An O atom (bonded to 2 Ga and 1 Zn at 1.82 to 2.00 Å) in non-crystalline InGaZnO$_{4}$ formed by cooling at 3 kelvin per picosecond (quenched structure 7, no defects) was studied in r2SCAN with semicore states (remark: such values missed their lab check; a learned potential made the glass), where its electric quadrupole coupling constant C_Q of the O-17 nucleus equals 4.61 MHz.